Simulation summary

## monoclinic Ag2Au2O4PbSn [C2, monoclinic], (001) in-plane biaxial strain of -1%
GGA-PBEsol results
remark: doubtful
mean electronic relative permittivity: 9.925
long-wavelength refractive index (mean over directions): 3.150